DFT results

compound & symmetry & system & functional & result \\
\hline
Cr$_{2}$Be$_{3}$Si & P4$_{3}$32 & spin polarization neglected & r2SCAN & calculated density 4.70 g/cm³; E$_{coh}$ 4.00 eV per atom; density of states at the Fermi level 0.621 per eV per atom \\
La$_{3}$InAs$_{3}$ & P4/nmm & - & r2SCAN & total magnetic moment per atom 0.0 μ_B/atom \\
Cu2ZnSiSe4 & I-4 & element: Se & r2SCAN, initial state alone & mean Se 3d5/2 core-electron binding energy (CEBE) neglecting final-state effects 53.86 eV; site-to-site spread (max − min) of Se 3d5/2 binding energies in the initial-state approximation 0.00 eV \\
InV$_{2}$O$_{5}$ & Cmcm & - & r2SCAN & bulk elastic modulus 176 GPa \\